{"formula": "Mn3Si", "sg": "Fm-3m", "lab value": "ordered moment 1.7 μB (DO3, for Mn, B site, neutron diffraction)", "xc": "v2-sregTM", "density of electronic states g(E) within roughly 0.2 eV on either side of the Fermi level [states/eV per atom]": 0.555, "mean magnitude of the group velocity on the Fermi surface [10⁵ m/s]": 2.452, "electron spin polarization in an energy window around EF [%]": -60.28, "maximum site-projected spin moment [μ_B]": 1.468}